Computed values

PBEsol on r2SCAN geometries gives the recoil ejection of AlBr2 from the surface of pristine Al(110) after an uptake of 8.9 Br atoms nm⁻² (kick along the outward normal to the group AlBr2 as a whole, which has 2 Al-Br bonds to the surface and whose Al lies 1.16 Å below the highest atom, 0.90 nm² cell at 0 K) (remark: the same calculation in r2SCAN missed its lab check on differences between elements' cohesive energies) a frozen-atom removal energy (to take neutral AlBr2 far away with every atom frozen) of 2.88 eV.
LC-ωPBE-D3(BJ)/SMD//B3LYP-D4 predicts that hydrolysis of the B-O bond in B(OH)2-OSi(OH)3 (a borosilicate glass cluster model) by water in aqueous solution (6 further explicit waters, in pure water, associative path) (remark: this method missed its lab check; the change with temperature is unreliable) has a log10 of the Eyring rate per bond in s⁻¹ (80 °C, in pure water) of 5.4 and a log10 of the Eyring rate per bond in s⁻¹ (160 °C, in pure water) of 4.9.
RPBE predicts that a single Pt adatom at a close-packed step of Au(100) (remark: the same calculation in r2SCAN+rVV10 missed its lab check on metal adatoms; the adatom is metastable, as it's lower once it enters or rearranges the surface) has an adsorption energy at the step's foot, from the free atom (negative if bound) of -3.936 eV.
transition-state theory on HSE06-D3(BJ)//r2SCAN+rVV10 with a ωB97M-V cluster correction predicts that the etch step (*O)SiF3 + Cl2(g) → *OCl + SiClF3(g) (Cl2 breaking the last Si-O back bond; once the site has reacted with 1 HF) on noncrystalline SiO2 surface with 4.1 OH per 100 Å² (at the Si that starts bonded to F at 1.56, F at 1.57, F at 1.58 and O at 1.59 Å, whose 1.59 Å bond breaks, 1.45 nm² cell) (remark: r2SCAN+rVV10 missed its lab check on barriers; a lower path may exist; one patch of a glass that a learned potential made; one site of one small amorphous model; the surface is metastable, as it has a lower form) has a log10 of the rate of crossing the barrier in s⁻¹ (from the gas at 1 Torr, per free site, 25 °C) of -58.1, a log10 of the rate of crossing the barrier in s⁻¹ (from the gas at 1 Torr, per free site, 250 °C) of -32.4, a log10 of the rate of crossing the barrier in s⁻¹ (from the gas at 1 Torr, per free site, 600 °C) of -18.6, a log10 of the rate constant of crossing the barrier in s⁻¹ (from the adsorbed state, 25 °C) of -53.1, a log10 of the rate constant of crossing the barrier in s⁻¹ (from the adsorbed state, 250 °C) of -25.3 and a log10 of the rate constant of crossing the barrier in s⁻¹ (from the adsorbed state, 600 °C) of -10.5.
transition-state theory on r2SCAN+rVV10 gives a single phosphorus atom on the (0001) face of osmium (remark: this method missed its lab check on barriers) a rate per path of hopping in the easiest direction (25 °C) of 2600 s⁻¹, a rate per path of hopping in the easiest direction (100 °C) of 200000 s⁻¹, a rate per path of hopping in the easiest direction (250 °C) of 2.8e+07 s⁻¹ and a rate per path of hopping in the easiest direction (400 °C) of 4.4e+08 s⁻¹.
optB88-vdW//rev-vdW-DF2 predicts that CH3CCC(CH3)O(a) → CH3CCCCH3(a) + O(a) on CoSi2(110)-Co/Si (remark: not checked against measurements) has a reaction energy (each species adsorbed separately) of -0.82 eV.
PBEsol ΔSCF on r2SCAN+rVV10 geometries predicts that a C atom (in C5HF6O2, which has no bond to the surface; bonded to 3 F and C; one of 2 alike) of reacted hexafluoroacetylacetone (enol) (split into C5HF6O2 (with no bond to the surface) and H (on N)) on amorphous Si2N2O slab with 1.7 NH2/nm², 3.4 OH/nm² and 3.4 NH/nm² on its surface (coverage 0.85 per nm²) (remark: not checked against measurements; one small patch, and a learned potential made the glass; the surface is metastable, as it has a lower form; other products may be lower) has a core-level C 1s binding-energy shift (relative to C bonded to 3 F and C in gaseous Hhfac, a mean over 2 such atoms) of -2.40 eV.
LAK on r2SCAN geometries predicts that an O atom (bonded to 1 In, 2 Ga and 1 Zn; 3.77 Å from the defect) at an O vacancy (charge +2; the missing O was bonded to 4 Zn; nearest metals Zn at 1.9 Å, Zn at 2.0 Å, Zn at 2.2 Å, Zn at 2.5 Å and Zn at 3.4 Å) in non-crystalline In–Ga–Zn oxide with [In]:[Ga]:[Zn] = 1:1:4 (remark: such values missed their lab check; a learned potential made the glass; includes a lasting rearrangement of the glass) has a quadrupole coupling C_Q of ¹⁷O of 3.85 MHz.
DD-r2SCAN predicts that interstitial Ag in α-Al2O3 in R-3c (in its lowest form at each charge) (remark: the supercell may bias an open shell's anisotropy; not checked against measurements) has a lowest principal value of the elastic dipole (positive if it expands the crystal) (charge +2, Fermi level at the valence band top) of 19.1 eV, a middle principal value of the elastic dipole (positive if it expands the crystal) (charge +2, Fermi level at the valence band top) of 22.8 eV and a highest principal value of the elastic dipole (positive if it expands the crystal) (charge +2, Fermi level at the valence band top) of 52.2 eV.
DFT-PBEsol gives layered hexagonal AlN co-doped with 8.33 cat% Li and 16.7 cat% Ti, held flat (stress-free, one quasi-random Al36Ti8Li4N48 cell) (remark: the same calculation in HSE06 missed its lab check) a computed band gap (counting any defect levels) of 0.82 eV.
r2SCAN+rVV10//rev-vdW-DF2 gives the reaction CoH(PF3)4* → Co(PF3)4* + H* on Co/Si-terminated CoSi(100) precovered with 2.6 N(CH3)2 per nm² (1.56 nm² cell) (remark: the same calculation in rev-vdW-DF2 missed its lab check on clean surfaces' barriers; the slab's lower magnetic state isn't used) an energy of the transition state relative to the gas-phase reactant of -0.21 eV.
DFT-HSE06 gives Pd_i in wurtzite beryllia (in the lowest form on its migration path) (remark: not checked against measurements) a relaxation volume (charge 0) of 22.6 Å³.